Calculated properties

- W(110) (clean surface), isopropoxodimethylaluminium adsorbed on a full inhibitor layer of (dimethylamino)trimethylsilane (bound by SiMe3(NMe2) → SiC5H14N* + ½ H2; 2.0 per nm²), 1.48 nm² of surface per supercell: rev-vdW-DF2//r2SCAN+rVV10 (remark: not checked against measurements) E_ads of the molecule (negative = bound) -0.48 eV
- bare Ru(0001), dicarbonyl(cyclopentadienyl)cobalt adsorbed on a full inhibitor layer of acetylacetone (enol) (bound by Hacac → C5H7O2* + ½ H2; 2.5 per nm²), 1.57 nm² cell: optB88-vdW//r2SCAN+rVV10 (remark: not checked against measurements; it binds more strongly between the inhibitors) E_ads of the molecule (negative = bound) -0.83 eV
- (100) facet of δ-ZnCl2, reaction Zn* + 2 Cl* + 2 THF(g) → Zn vacancy + ZnCl2(THF)2(g) at a top Zn atom (originally bonded to 4 Cl), periodic surface cell, 1.82 nm² in area: RPBE//r2SCAN+rVV10 (remark: not checked against measurements) overall reaction energy per removed atom 0.64 eV
- Heusler MgNi2In (space group Fm-3m), averaged over orientations, single crystal with fully diffuse surfaces: r2SCAN + a Boltzmann size-effect model (remark: not checked against measurements; its bulk resistivity comes from a calculation that missed its lab check) ρ(295 K) of a square wire, w = h = 5 nm 22.4 μΩ·cm, ρ(295 K) of a square wire, w = h = 10 nm 14.6 μΩ·cm, ρ(295 K) of a square wire, w = h = 20 nm 10.5 μΩ·cm, ρ(295 K) of a square wire, w = h = 50 nm 7.98 μΩ·cm
- 180° polarization domain wall on (11-20) in wurtzite-structure Al0.667Sc0.333N, inversion domain boundary of armchair type, one random atomic arrangement on 240 sites, no configurational averaging: r2SCAN on r2SCAN+rVV10 geometries (remark: not checked against measurements) EDW 216 mJ/m², average domain wall migration barrier per unit area for a one-step advance of a flat wall 159 mJ/m²
- MoOCl4 adsorbed on amorphous SiO2 with 4.1 Si-CH3 per nm², coverage 0.69 per nm², intact: ωB97M-V//r2SCAN+rVV10 (remark: not checked against measurements; one small patch, and a learned potential made the glass) ΔE_ads (negative means binding) -0.59 eV
- dissociation of adsorbed SiClI into adsorbed SiI and adsorbed Cl on the Ru/Si-terminated (110) surface of CsCl-type RuSi: optB88-vdW//rev-vdW-DF2 (remark: the same calculation in rev-vdW-DF2 missed its lab check) Ea from the adsorbed reactant 0.56 eV
- vapor-phase conversion of MoCl4 into MoH(NH2)Cl4 via NH3 oxidative addition: PW6B95-D3(BJ)//ωB97X-D3(BJ) (remark: the same calculation in ωB97M-V missed its lab check on activation energies) enthalpy barrier at 298 K with respect to the free reactants on the singlet potential energy surface 163.7 kJ/mol
- In-Ga-Zn oxide (amorphous, 4:1:1 metal atomic ratio), Zn atom (bonded to 4 O at 1.97 to 2.05 Å), quenched, defect-free, sample ID 4: HSE06 on r2SCAN geometries (remark: such values missed their lab check; a learned potential made the glass) nuclear quadrupole coupling constant C_Q of ⁶⁷Zn -16.0 MHz
- the gas-phase ion-pair formation e⁻ + B(NH2)3 → B(NH2)2⁺ + NH2⁻ + e⁻: ωB97M-V//ωB97X-D3(BJ) (remark: not checked against measurements) reaction threshold energy from thermochemistry at 0 K 10.40 eV
- gallium antimonide GaSb (space group F-43m, no. 216), Se on Sb's site at the intrinsic stacking fault on (111), net charge +1 e: HSE06 on r2SCAN geometries (remark: not checked against measurements) dopant segregation energy at the site closest to the fault plane, taken from the side of the polar fault with the lower dopant energy, negative values meaning segregation is favored -0.006 eV
- H2O + Ga(OH)2(OGaF2(H2O))(H2O) = GaF2(OH)(H2O) + Ga(OH)3(H2O) (aqueous, left to right), non-ionized species at 1 mol·L⁻¹ in pure water, solvent not modeled explicitly: r2SCAN-D4/SMD//B3LYP-D4 (remark: checked against only a few measurements) free-energy change ΔG from reactants to products at 25 °C 40.5 kJ/mol
- low-density amorphous InGaZnO4 (4.75 g/cm³), O atom (bonded to 2 In and 1 Zn; 3.26 Å from the defect) at interstitial H (charge -1; as H on metal; nearest metals Zn at 1.6 Å, In at 2.5 Å, Zn at 2.7 Å, Zn at 3.0 Å and In at 3.1 Å): r2SCAN (remark: such values missed their lab check; a learned potential made the glass; usually not the lowest form at this charge; includes a lasting rearrangement of the glass) ¹⁷O quadrupole coupling constant (C_Q) 4.71 MHz, EFG asymmetry parameter η 0.21
- anosovite-type N5Ta3, copper at the tantalum position, Wyckoff position 8f, coordinated by 6 N at 2.09 Å on average: r2SCAN shortest Cu–N bond length, q = -4 1.90 Å, displacement of Cu from the lattice site in charge state -4 0.22 Å
- Zn/Nb co-substituted wurtzite GaN with cation-site fractions of 4.17% Zn and 2.08% Nb, 0 GPa, Ga45Zn2NbN48 quasirandom supercell, single configuration, one polar domain: PBEsol (remark: not checked against measurements) piezoelectric modulus e33 0.78 C/m2, piezoelectric modulus e31 -0.42 C/m2, piezoelectric modulus e15 -0.28 C/m2, effective thin-film piezoelectric coefficient e31,f -0.63 C/m2
- baddeleyite-type HfO2, hydrogen–tungsten complex (H_{i}–W_{Hf}), lowest-energy configuration for each charge state: HSE06 (remark: the supercell may bias an open shell's anisotropy; not checked against measurements) formation energy relative to the unstrained crystal at -1.5% hydrostatic volume strain, charge +1, Fermi energy at the valence band edge -35 meV, formation energy relative to the unstrained crystal at +1.5% hydrostatic volume strain, charge +1, Fermi energy at the valence band edge 20 meV, formation energy at -2% (001) biaxial strain relative to the unstrained crystal, charge state +1, Fermi level at the valence band maximum -72 meV, formation energy at +2% (001) biaxial strain relative to the unstrained crystal, charge state +1, Fermi level at the valence band maximum 16 meV, formation energy relative to the unstrained crystal at -1% strain under [100] uniaxial stress, charge +1, Fermi energy at the valence band edge -24 meV, formation energy relative to the unstrained crystal at +1% strain under [100] uniaxial stress, charge +1, Fermi energy at the valence band edge 18 meV
- gallium arsenide GaAs, nitrogen at the arsenic position, 1e20 neutral defects per cm³ at 300 K, in the relaxation time approximation: HSE06 (partly with r2SCAN force constants) + T-matrix and Boltzmann transport (remark: the same calculation in r2SCAN missed its lab check) phonon frequency f_50 at 50% of the accumulated κph 1.5 THz, phonon mean free path Λ corresponding to a normalized cumulative thermal conductivity of 50% 310 nm
- polar orthorhombic HfO2 (space group 29) with a cation-site Ce fraction of 6.25%, (001) layer under equibiaxial strain of -1%, one Hf30Ce2O64 special quasi-random cell, domain-wall-free polarization reversal through the tetragonal phase: HSE06 on r2SCAN+rVV10 geometries calculated VBM–CBM gap (at the transition state) 4.23 eV
- surface decomposition of SiFI3* to SiFI2* + I* on the Si termination of tetragonal-phase MoSi2(112): harmonic transition-state theory on rev-vdW-DF2 (remark: this method missed its lab check on barriers; an adsorbate has partly split) log₁₀ of the forward rate constant kf (s⁻¹) at 200 °C 11.9, log₁₀ of the forward rate constant kf (s⁻¹) at 300 °C 11.9, log₁₀ of the forward rate constant kf (s⁻¹) at 400 °C 12.0
- the reaction Ti(NH)Cl3* → Ti(NH)Cl2* + Cl* on N/Ti-terminated TiN(100): harmonic transition-state theory on RPBE//rev-vdW-DF2 log₁₀ of the forward rate constant kf (s⁻¹) at 200 °C 5.0, log₁₀ of the forward rate constant kf (s⁻¹) at 300 °C 6.4, log₁₀ of the forward rate constant kf (s⁻¹) at 400 °C 7.4, log₁₀(k_−1/s⁻¹), reverse step, per site with θ = 1 for each reacting adsorbate, T = 300 °C 8.0
- alpha-Al2O3 (space group R-3c), Ca on Al's site, charge -1: r2SCAN nearest-neighbor Ca–O distance (3 O atoms) 2.07 Å, harmonic calcium–oxygen stretch constant for the 3 closest oxygen atoms 12.0 eV/Å², distance from Ca to each of its 4th through 6th closest O neighbors 2.29 Å, bond-stretching force constant k between Ca and its 4th through 6th closest O atoms 3.5 eV/Å²
- amorphous In-Zn oxide (In:Zn = 1:3), In atom (bonded to 5 O; 3.83 Å from the defect) at interstitial H (charge -1; as H on metal; nearest metals Zn at 1.8 Å, Zn at 1.9 Å, In at 2.1 Å, Zn at 2.9 Å and Zn at 3.0 Å): LAK on r2SCAN geometries (remark: such values missed their lab check, which had only other elements; a learned potential made the glass; usually not the lowest form at this charge) QCC C_Q for In-115 67 MHz
- bare Si(100), with buckled dimers (p(2×2)), SnCl4 adsorbed, 1.18 nm² cell, gas at 10 Pa: transition-state theory on HSE06-D3(BJ)//r2SCAN+rVV10 (remark: not checked against measurements; a lower, reacted state exists) log10 of the equilibrium fractional coverage by the intact molecule at 250 °C, ignoring reactions -6.5
- B-O5Ta2 (space group C2/c, no. 15), carbon interstitial defect: DD-RSH-CAM shortest C–O bond length, q = +4 1.26 Å, shortest C–O bond length, q = 0 1.22 Å, shortest C–O bond length, q = -1 1.22 Å, shortest C–O bond length, q = -2 1.47 Å
- scandium-doped wurtzite AlN (37.5% of cation sites), zero stress, one Al30Sc18N48 special quasirandom structure (SQS): r2SCAN+rVV10 (remark: this method missed its lab check) optical dielectric constant normal to the c-axis 5.05, ε∞ parallel to c 5.31
- WOI4 adsorbed on Si-terminated tetragonal WSi2(112): detailed balance with unit sticking on r2SCAN+rVV10//rev-vdW-DF2 (remark: the same calculation in rev-vdW-DF2 missed its lab check on binding energies; the surface itself rearranges; some starts fell apart, so it may be short-lived) log10 k_des (s⁻¹) at 200 °C -24.7, log10 k_des (s⁻¹) at 300 °C -17.2, log10 k_des (s⁻¹) at 400 °C -12.0
- H interstitial defect in the vicinity of the monoclinic HfO2(001)/a-SiO2 interface, 0.6 Å into the monoclinic HfO2 from interface 2, bonded to 1 O at charge +2, bonded to 1 Hf + 1 Si at charge -1: HSE06 (remark: one site in one model; this method missed its lab check) Fermi contact coupling of 17O at the atom carrying the most spin, charge state +2 -36.9 MHz
- the gas-phase oxidative addition Mo(CO)5 + SiH4 → MoH(SiH3)(CO)5: ωB97M-V//ωB97X-D3(BJ) (remark: this method missed its lab check on transition metals' reaction enthalpies; a species has a lower, rearranged form) reaction enthalpy ΔHr (298 K) -30.6 kJ/mol, ΔrG(100 °C, 1 bar) 17.9 kJ/mol, ΔrG(200 °C, 1 bar) 31.0 kJ/mol, ΔrG(300 °C, 1 bar) 44.0 kJ/mol, ΔrG(400 °C, 1 bar) 56.7 kJ/mol
- free-standing β-Ga2O3 (100) slab (C2/m phase) with 6 cation layers, indexed on a 12.2 × 3.0 × 5.8 Å cell, 2×1 cell, with 2 × (O replaced by 2 F) on each face per 35 Å² cell: one-shot HSE06 on r2SCAN+rVV10 orbitals and geometries (remark: this method missed its lab check; the k-mesh can miss a band edge) mean bulk-based ionization potential (IP) of the top and bottom surfaces 10.21 eV
- (2×1)-reconstructed Si0.5Ge0.5(100) surface with each dimer atom capped by a single hydrogen atom, reaction Si-H* + MoO2Cl2 → Si-MoO2Cl* + HCl (ligand exchange on a hydrogen-ended surface), slab model with a 1.22 nm² lateral cell: HSE06-D3(BJ)//r2SCAN+rVV10 with a CCSD(T) cluster correction (remark: not checked against measurements; one random arrangement of the alloy) Ea (relative to the adsorbed state) 1.38 eV, Ea,rev (from adsorbed products) 0.70 eV, overall energy barrier including desorption (largest rise from any state to a later one) 1.38 eV
- isolated Li⁰–O⁰ atom pair, lowest-lying state found, measured from the free-atom dissociation limit: scalar-relativistic Hartree-Fock (remark: not checked against measurements) interaction energy ΔE_int at 0.6 Å 42.02 eV, interaction energy ΔE_int at 0.7 Å 28.73 eV, interaction energy ΔE_int at 0.8 Å 19.30 eV, interaction energy ΔE_int at 0.9 Å 11.28 eV, interaction energy ΔE_int at 1 Å 5.993 eV, interaction energy ΔE_int at 1.1 Å 2.658 eV
- gas-phase ion-pair formation e⁻ + tBuCOOH → (CH3)2CC(O)OH⁺ (rearranged) + CH3⁻ + e⁻, parent molecule: pivalic acid: r2SCAN-D4//ωB97X-D3(BJ) (remark: not checked against measurements) reaction threshold energy from thermochemistry at 0 K 10.26 eV